tetragonal ordered Hf₀.₅Ti₀.₅N [P4/mmm] | LDA | density of electronic states g(E) within roughly 0.4 eV on either side of the Fermi level: 0.392 states/eV per atom
orthorhombic AlGaLi₂O₄ [C222₁] | PBEsol | calculated maximum bandgap in the neighbourhood of the Fermi energy: 3.743 eV | calculated E_LUMO − E_HOMO: 3.743 eV